First-principles data

compound	space group	system	functional	remark	result
stannite Cu<sub>2</sub>ZnSnS<sub>4</sub>	-	[110] axis strained by +2.25%, remaining dimensions unchanged	BEEF-vdW	-	strain energy 3.283 meV atom⁻¹; longitudinal stress in uniaxial tension (+) or compression (−) 2.347 GPa
TiTa2Ge6	C222	+2.4% uniaxial strain along [001]	DFT-r2SCAN	doubtful	strain energy 9.370 meV atom⁻¹
Sr2AlNbO6	P4/mmm	+2% uniaxial strain along [001]	DFT-PBEsol	-	strain energy 3.317 meV atom⁻¹; longitudinal stress in uniaxial tension (+) or compression (−) 4.423 GPa
Ga6As3P2Sb	Cm	+1% uniaxial strain along [001]	PET-MAD-S 1.6 (machine-learned potential)	-	strain energy 0.870 meV atom⁻¹; longitudinal stress in uniaxial tension (+) or compression (−) 1.177 GPa
W	Pm-3n	+2% [111] uniaxial strain	EAM (force field)	-	strain energy 4.828 meV atom⁻¹; longitudinal stress in uniaxial tension (+) or compression (−) 5.233 GPa
BaMgAu	P-62m	+1.5% [11-20] uniaxial strain	SevenNet-0 (machine-learned potential)	-	strain energy 0.242 meV atom⁻¹; longitudinal stress in uniaxial tension (+) or compression (−) 0.158 GPa
Ni2SiO4	Fd-3m	-1.5% uniaxial strain along [111], other dimensions held	rigid-ion Morse (force field)	-	strain energy 2.444 meV atom⁻¹; longitudinal stress in uniaxial tension (+) or compression (−) -5.570 GPa
HfZr<sub>2</sub>TiO<sub>8</sub>	C222	(010)-plane biaxial strain: -1.5%	DFT-PBEsol	-	strain energy 5.185 meV atom⁻¹; ⟨σ<sub>∥</sub>⟩ (tension positive) -3.968 GPa
Ag7Ga2	P-3m1	+1% uniaxial strain along [0001]	SevenNet-0 (machine-learned potential)	-	strain energy 0.319 meV atom⁻¹; longitudinal stress in uniaxial tension (+) or compression (−) 0.556 GPa
Fe<sub>3</sub>CoPt<sub>2</sub>Ni<sub>2</sub>	Pmmm	+1.5% [100] uniaxial strain	MACE-MPA-0 (machine-learned potential)	-	strain energy 1.386 meV atom⁻¹; longitudinal stress in uniaxial tension (+) or compression (−) 2.334 GPa
Ni<sub>2</sub>Al<sub>3</sub>	I4/mmm	+1.2% [100] uniaxial strain	MEAM (force field)	-	strain energy 0.086 meV atom⁻¹; longitudinal stress in uniaxial tension (+) or compression (−) 0.209 GPa
PtAgCuAl	Pmmm	shear strain of +0.75% between the [010] and [100] directions	PET-OMat-S (machine-learned potential)	-	strain energy 0.227 meV atom⁻¹; tangential stress 0.634 GPa
Cd<sub>2</sub>Hg<sub>2</sub>ZnSe<sub>5</sub>	I-4m2	+2% [001] uniaxial strain	DFT-PBEsol	-	strain energy 0.875 meV atom⁻¹; longitudinal stress in uniaxial tension (+) or compression (−) 0.569 GPa
MoRh<sub>3</sub>Al<sub>2</sub>	P4/mmm	+0.75% [001] uniaxial strain	DFT-r2SCAN	-	strain energy 0.718 meV atom⁻¹; longitudinal stress in uniaxial tension (+) or compression (−) 1.926 GPa
Cu2B2S3Se	Pc	-1.5% uniaxial strain along [100]	PET-MAD-S 1.6 (machine-learned potential)	-	strain energy 1.696 meV atom⁻¹; longitudinal stress in uniaxial tension (+) or compression (−) -2.374 GPa
Ta<sub>2</sub>RhAuCo<sub>2</sub>Cd<sub>2</sub>	P-4m2	+3% (110) biaxial strain, out-of-plane dimension fixed	PET-OMat-S (machine-learned potential)	-	strain energy 30.36 meV atom⁻¹; ⟨σ<sub>∥</sub>⟩ (tension positive) 9.412 GPa
AsTe	Fm-3m	-0.5% [001] uniaxial strain	MACE-MPA-0 (machine-learned potential)	-	strain energy 0.285 meV atom⁻¹; longitudinal stress in uniaxial tension (+) or compression (−) -0.714 GPa
4H-Ge	P63/mmc	+2% uniaxial strain along [0001]	PET-MAD-S 1.6 (machine-learned potential)	-	strain energy 3.469 meV atom⁻¹; longitudinal stress in uniaxial tension (+) or compression (−) 2.353 GPa
TlVF<sub>8</sub>	Amm2	+1% [001] uniaxial strain	DFT-r2SCAN	-	strain energy 0.062 meV atom⁻¹; longitudinal stress in uniaxial tension (+) or compression (−) 0.259 GPa
chalcopyrite AgGaTe<sub>2</sub>	-	+0.5% [110] uniaxial strain	CHGNet 0.3.0 (machine-learned potential)	doubtful: it relaxed to a cell whose proportions differ from the given one's by over 8%	strain energy -0.002 meV atom⁻¹; longitudinal stress in uniaxial tension (+) or compression (−) -0.002 GPa
La<sub>4</sub>Pb<sub>2</sub>O	I4/mmm	-2.4% [100] uniaxial strain	PET-OMat-S (machine-learned potential)	-	strain energy 3.761 meV atom⁻¹; longitudinal stress in uniaxial tension (+) or compression (−) -1.657 GPa
V<sub>7</sub>Rh	I4/mmm	(001)-plane biaxial strain: -2%	rMS-RPBEl	-	strain energy 12.21 meV atom⁻¹; ⟨σ<sub>∥</sub>⟩ (tension positive) -8.007 GPa
SnSi<sub>7</sub>C<sub>3</sub>Ge<sub>5</sub>	R3m	shear strain of +1.5% between the [1-100] and [11-20] directions	PET-OMat-S (machine-learned potential)	-	strain energy 0.605 meV atom⁻¹; tangential stress 0.727 GPa
AuCu	Pm-3m	+1.2% biaxial strain in the (001) plane	EAM (force field)	-	strain energy -0.102 meV atom⁻¹; ⟨σ<sub>∥</sub>⟩ (tension positive) -0.277 GPa